Computed values

- GaP (space group P3m1), Hg_Ga, substitution level 1/18: PBE0 theoretical widest gap near the Fermi level 1.665 eV, theoretical gap between filled and empty levels 0.644 eV, net spin moment of the cell 1 μB, largest spin moment on one atom 0.067 μB [expt.: GaP (phase not stated): band gap = 2.26 eV (indirect, p-type)]
- HfTiO4 (space group Pc): DFT-PBEsol theoretical widest gap near the Fermi level 3.119 eV, theoretical gap between filled and empty levels 3.119 eV [expt.: HfTiO4 (orthorhombic, Pbcn): optical gap = 3.42 eV (film, annealed, indirect allowed transition, XPS Hf:Ti 0.38:0.62, optical absorption)]
- Na2O4Se (space group Fddd), Se_i^0, 28 atoms/cell: DFT (LDA) theoretical widest gap near the Fermi level 2.286 eV, theoretical gap between filled and empty levels 2.286 eV
- rhombohedral Al4C3 (space group R-3m), N substituting for C (5-fold site), 1 in 12: DFT-PBEsol theoretical widest gap near the Fermi level 1.349 eV, theoretical gap between filled and empty levels 0.000 eV [expt.: undoped Al4C3 (R-3m): band gap = 3.0 eV (approximate value)]